DFT results

Zr3Cu4Si2 (P-62m), on the lattice of Zr3Cu4Ge2 by DFT-PBEsol => average DOS within approximately ±0.2 eV of the Fermi level 0.392 states/eV per atom
VZn3 (Pm-3m) by WC => average DOS within approximately ±0.2 eV of the Fermi level 0.475 states/eV per atom, average vF 3.727 10⁵ m/s, shear modulus (VRH average) 73.72 GPa, Young's modulus E in the Hill approximation 186.9 GPa, elastic stiffness coefficient c11 199.4 GPa, elastic stiffness coefficient c12 101.2 GPa
CoPdPAs (Pmm2) by TPSS => average DOS within approximately ±0.2 eV of the Fermi level 0.524 states/eV per atom
rhombohedral Hf2Zr2C3N (R3m), +0.75% strain applied along the [0001] axis by DFT-PBE => average DOS within approximately ±0.2 eV of the Fermi level 0.160 states/eV per atom, strain-induced change in total energy 0.888 meV per atom, uniaxial stress σ (positive in tension) 3.068 GPa
hexagonal SrCuP (P63/mmc) by DFT-PBEsol (remark: doubtful) => average DOS within approximately ±0.2 eV of the Fermi level 0.099 states/eV per atom
hexagonal WReS2Se2 (P-6m2) by DFT (LDA) => average DOS within approximately ±0.2 eV of the Fermi level 0.483 states/eV per atom
monoclinic MnGaSe2I (P2/m) by DFT (LDA) (remark: not the ground state) => average DOS within approximately ±0.2 eV of the Fermi level 0.417 states/eV per atom, spin polarization around the Fermi energy -7.89 %, largest local magnetic moment (spin contribution) 4.011 Bohr magnetons
Ru3Ir (Imm2), +1.6% biaxial strain in the (100) plane, other dimensions held by DFT-PBE => average DOS within approximately ±0.2 eV of the Fermi level 0.891 states/eV per atom, average vF 5.492 10⁵ m/s, strain-induced change in total energy 16.37 meV per atom, mean biaxial stress (tension positive) 11.65 GPa
ZrSnSe4, atomically thin sheet by PW91 => average DOS within approximately ±0.2 eV of the Fermi level 0.200 states/eV per atom
orthorhombic AuHgSn8 (C222), +1.6% strain applied along the [100] axis by vdW-DF2 (remark: doubtful) => average DOS within approximately ±0.2 eV of the Fermi level 0.494 states/eV per atom
cubic Rb4VS4 (P-43m) by DFT-r2SCAN => average DOS within approximately ±0.2 eV of the Fermi level 0.579 states/eV per atom, spin polarization around the Fermi energy 100 %, largest local magnetic moment (spin contribution) 1.079 Bohr magnetons
orthorhombic LaIn2 (Imma) by SCAN => average DOS within approximately ±0.2 eV of the Fermi level 0.704 states/eV per atom
orthorhombic W3Ta3PtAg (Pmmm) by DFT-PBEsol => average DOS within approximately ±0.2 eV of the Fermi level 0.815 states/eV per atom, shear modulus (VRH average) 75.92 GPa, Young's modulus E in the Hill approximation 207.3 GPa, Poisson's ratio from the Hill-averaged bulk and shear moduli 0.365, longitudinal wave velocity of the polycrystalline aggregate 4.484 km/s, speed of sound (shear waves, polycrystal) 2.068 km/s
δ′-niobium(III) nitride (P63/mmc) by DFT (LDA) => average DOS within approximately ±0.2 eV of the Fermi level 0.205 states/eV per atom, average vF 4.723 10⁵ m/s
hexagonal Co3Si (P63/mmc), in the ferromagnetic phase by DFT-PBE => average DOS within approximately ±0.2 eV of the Fermi level 1.139 states/eV per atom, largest local magnetic moment (spin contribution) 0.000 Bohr magnetons
L10 NiPd by DFT (LDA) => average DOS within approximately ±0.2 eV of the Fermi level 1.702 states/eV per atom, average vF 2.777 10⁵ m/s, spin polarization around the Fermi energy -64.69 %, largest local magnetic moment (spin contribution) 0.695 Bohr magnetons
tetragonal PrNi2B2C (I4/mmm) by DFT-r2SCAN => average DOS within approximately ±0.2 eV of the Fermi level 1.757 states/eV per atom, spin polarization around the Fermi energy 78.01 %, largest local magnetic moment (spin contribution) 1.760 Bohr magnetons
AuIn3 (Pm-3n) by r2SCAN+SOC (remark: doubtful) => average DOS within approximately ±0.2 eV of the Fermi level 0.436 states/eV per atom
cubic Mn3RhN (Pm-3m) by DFT-PBE (remark: doubtful) => average DOS within approximately ±0.2 eV of the Fermi level 1.281 states/eV per atom
Hf3TiN4 (Pm-3m), +2% biaxial strain in the (111) plane, other dimensions held by DFT-r2SCAN => average DOS within approximately ±0.2 eV of the Fermi level 0.383 states/eV per atom, strain-induced change in total energy 16.90 meV per atom, mean biaxial stress (tension positive) 12.19 GPa
Zr2AlC MAX phase, at a pressure of 3 GPa by DFT-PBE => average DOS within approximately ±0.2 eV of the Fermi level 0.347 states/eV per atom
CdMn3Te4 (P-3m1), at 1.5 GPa by optB86b-vdW (remark: doubtful) => average DOS within approximately ±0.2 eV of the Fermi level 0.331 states/eV per atom, spin polarization around the Fermi energy 10.24 %
hexagonal LaLi2 (P6/mmm) by DFT-PBEsol => average DOS within approximately ±0.2 eV of the Fermi level 0.986 states/eV per atom, average vF 3.688 10⁵ m/s
orthorhombic Nb3V2CN4 (Amm2), (010) in-plane biaxial strain of +4.5%, no out-of-plane cell relaxation by DFT-PBE => average DOS within approximately ±0.2 eV of the Fermi level 0.449 states/eV per atom